HSE06 on r²SCAN geometries run on amorphous InGaZnO₄, O atom (bonded to 1 In, 1 Ga and 2 Zn; 3.02 Å from the defect) at an O vacancy holding one H (charge +1; as H on metal; the missing O was bonded to 3 In; nearest metals In at 2.0 Å, In at 2.1 Å, In at 2.3 Å, Zn at 3.1 Å and In at 3.1 Å) (remark: such values missed their lab check; a learned potential made the glass) finished: ¹⁷O quadrupole coupling constant (C_Q) = -1.73 MHz
r²SCAN run on fcc Ir (Fm-3m), Fe on Ir's site (remark: the same calculation in PBEsol missed its lab check) finished: elastic dipole P, with P_ij = P δ_ij (positive for expansion of the host) = -3.4 eV
r²SCAN+rVV10 run on amorphous Si3N4 with 4.3 NH2 and 4.3 NH per nm², reaction N-H* + SiMe3(NMe2) → N-SiMe3* + HNMe2 (first ligand exchange), A = 1.16 nm² per surface cell (remark: its edge-sharing tetrahedra may be unusually reactive; one patch of a glass that a learned potential made) finished: change in zero-point energy from the separated reactants to the separated products = 0.05 eV
RPBE//rev-vdW-DF2 run on reaction MoO2Cl2* + SiH3* → MoO2Cl* + SiH3Cl* on Si-terminated hexagonal MoSi2(10-11) (remark: this method puts whole depositions too far uphill) finished: reaction energy for separately adsorbed reactants and products = 0.12 eV